beta-cristobalite silica in No. 122 (uniaxially strained by +2% along [100]) was studied in GGA-PBEsol, where its min. optical phonon freq. at Γ (imag. as negative) equals 105.6 cm⁻¹. Within GGA-PBEsol, Ag4SbSn in No. 123 (+1.5% biaxial strain parallel to (110), zero out-of-plane strain) is found to have a min. optical phonon freq. at Γ (imag. as negative) of 41.25 cm⁻¹. Mg2PbSe4Sn in No. 10 was studied in GGA-PBEsol, where its min. optical phonon freq. at Γ (imag. as negative) equals 47.10 cm⁻¹, its direction-averaged lattice contribution to the thermal conductivity at 300 K equals 1.464 W m-1 K-1 and its average κL at 300 K (isotopically pure) equals 1.470 W m-1 K-1. RhTi2 in No. 139 (uniaxially strained by -3% along [001]) was studied in rev-vdW-DF2, where its min. optical phonon freq. at Γ (imag. as negative) equals 174.9 cm⁻¹. Within GGA-PBEsol, CaLaNi2Si4 in No. 38 (+1% (100) biaxial strain) is found to have a min. optical phonon freq. at Γ (imag. as negative) of 115.4 cm⁻¹. Mg3SnO in Pm-3m was studied in r2SCAN meta-GGA, where its min. optical phonon freq. at Γ (imag. as negative) equals 159.5 cm⁻¹. K2PtSe2 in No. 71 was studied in GGA-PBEsol, where its min. optical phonon freq. at Γ (imag. as negative) equals 63.68 cm⁻¹, its orientationally averaged electronic relative permittivity εr,∞ equals 6.255 and its static refractive index n(0) averaged over directions equals 2.501. GaNaO4Zn2 in No. 121 (-1% (110) biaxial strain) was studied in GGA-PBEsol, where its min. optical phonon freq. at Γ (imag. as negative) equals 137.8 cm⁻¹, its orientationally averaged electronic relative permittivity εr,∞ equals 4.035 and its static refractive index n(0) averaged over directions equals 2.009. Within GGA-PBEsol, Bi2Sb2TiZr3 in No. 156 is found to have a min. optical phonon freq. at Γ (imag. as negative) of 69.52 cm⁻¹. Ti2Ag in I4/mmm (-1.5% uniaxial strain along [001]) was studied in AM05, where its min. optical phonon freq. at Γ (imag. as negative) equals 136.1 cm⁻¹. Within HSE06 hybrid DFT, PtZn2 in No. 164 is found to have a min. optical phonon freq. at Γ (imag. as negative) of 86.65 cm⁻¹. Within GGA-PBEsol, Al3Pt2 in No. 139 (with the lattice vectors of Co2Al3) is found to have a min. optical phonon freq. at Γ (imag. as negative) of 98.14 cm⁻¹.